Q³ α-cristobalite SiO2(101) surface (4.9 SiOH nm⁻²), band of the antisymmetric C-H stretch of CH3 bonded to N (the higher in wavenumber of 2 such; 5 modes per cell) at the reacting site before the step O-Mo(NMe2)3* → O-MoH(NMe2)2* + MeN=CH2 (earlier: Mo(NMe2)4 binds at O-H and loses NMe2 as HNMe2), 1.6 nm² cell by rev-vdW-DF2 → average interatomic distance in the bonds that stretch 1.100 Å